DFT results

compound, space group, system, functional, n(0) (IPA), zero-frequency birefringence at the independent-particle level
FeAlTiO5, "Cmc2_1, No. 36", "gap: HSE06, wavelength: 589, thickness: 500", "r²SCAN+U with independent particles and HSE06's gap, at long wavelengths", 2.07, 0.089
In3CrO6, Ia-3, "gap: own, wavelength: 589, thickness: 500", "r²SCAN+U with independent particles and r²SCAN+U's gap, at long wavelengths", 2.13, 0.000